DFT results

AlB3P4 (P-43m)
functional: WC
remark: doubtful: it includes the strain energy of another functional's geometry
mixing enthalpy with respect to F-43m BP and F-43m AlP: 258.0 meV/atom

AlBP2 (P-4m2)
functional: DFT (PBEsol)
remark: doubtful: the cell and its end members may not have kept one structure
mixing enthalpy with respect to F-43m BP and F-43m AlP: 260.1 meV/atom